First-principles data

At the r²SCAN on r²SCAN+rVV10 geometries level, a surface In atom (bonded to 5 O, and to N of the adsorbate; 1.0 Å below the adsorbate-free surface's top heavy atom) beside the adsorbed product of the step O-H* + Hf(NEtMe)4 → O-Hf(NEtMe)3* + HNEtMe on hydroxylated bixbyite In₂O₃(111) surface with 3.4 bridging OH groups per nm² (coverage = 0.56/nm2) (remark: the product may have lower forms) shows a Bader charge on In in the ground state of 1.89 e and a Bader charge of In with the core hole (hole charge included) of 2.29 e.